DFT results

formula	space group	case	theory	remark	result
tantalum monoarsenide	I4_1md	isolated [110] nanowire with a diameter of 0.6 nm, made, 8 atoms/cell, cell formula Ta4As4	RPBE on rescaled r²SCAN geometries	not checked against measurements; partly reconstructed from the ideal cut	excess energy over the bulk crystal (0 K) 0.518 eV/atom; excess energy per nominal surface area (0 K) 0.71 J/m²
Al2O3/Al0.25Ga0.75N(0001) interface with a nearby oxygen vacancy	-	interface 2 between Al0.25Ga0.75N (N face, (000-1)) and amorphous Al2O3, 1.7 Å into the Al2O3, 3 Al nearest neighbours	TASK	one site in one model; shallow levels aren't counted; the defect moves or rebonds away from this site; a lower structure may be missing	stable charge with the Fermi level at the VBM of Al0.25Ga0.75N 2 e; stable charge with the Fermi level at the CBM of Al0.25Ga0.75N 0.00 e
symmetric Σ13(320)[001] tilt boundary in an fcc gold bicrystal	-	-	r2SCAN	this method missed its lab check	grain boundary energy 0.376 J/m²; excess volume per area 0.27 Å
vapor-phase elimination of atomic O from SbOCl2 to give SbCl2	-	-	B2GP-PLYP-D3(BJ)//ωB97X-D3(BJ)	not checked against measurements	bond dissociation energy at 0 K 2.85 eV
a-InGaZnO4 at a low density of 5.24 g/cm³	-	Zn atom (bonded to 5 O at 2.00 to 2.27 Å) (the higher in coupling of 2 such), defect-free, melt-quenched sample 6	r2SCAN	such values missed their lab check; a learned potential made the glass	quadrupole coupling C_Q of ⁶⁷Zn 28.1 MHz; field-gradient asymmetry η 0.28
a-SiO2 slab with 4.1 surface OH per nm²	-	reaction O-H* + HfCp(NMe2)3 → O-Hf(C5H5)(NMe2)2* + HNMe2 (HfCp(NMe2)3 = (cyclopentadienyl)tris(dimethylamido)hafnium) at a full inhibitor layer of butyltrihydroxysilane (bound by Si(nBu)(OH)3 + H* → SiC4H11O2* + H2O; 2.8 per nm²), 1.45 nm² periodic slab model	r²SCAN+rVV10	an unconfirmed saddle; one patch of a glass that a learned potential made; the slab has a lower form	reacting H-N distance at the transition state 1.04 Å; reacting Hf-O distance at the transition state 2.88 Å; reacting O-H distance at the transition state 1.76 Å; reacting Hf-N distance at the transition state 2.25 Å
the reaction HCHO* → CH2* + O* on Ni(111)	-	-	harmonic transition-state theory on r²SCAN+rVV10//rev-vdW-DF2	the same calculation in rev-vdW-DF2 missed its lab check on barriers	log10 of the forward rate constant in s⁻¹ (200 °C) 5.3; log10 of the forward rate constant in s⁻¹ (300 °C) 6.6; log10 of the forward rate constant in s⁻¹ (400 °C) 7.6; log10 of the backward rate constant in s⁻¹ (300 °C, per site at unit coverages) 1.2; log10 of the reaction probability per collision from the gas (300 °C) -0.1
bare W(110)	-	reaction WOCl4 → WOCl3* + Cl* at a full inhibitor layer of butanethiol (bound by BuSH → C4H9* + S* + ½ H2; 2.7 per nm²), 1.48 nm² cell	r²SCAN+rVV10	not checked against measurements; an unconfirmed saddle; the adsorbed precursor is ionized, so this holds only at about one per cell; the inhibitors move aside, over an unknown barrier; the top may be a constrained point on the way into the layer	activation barrier (from the adsorbed state) 0.76 eV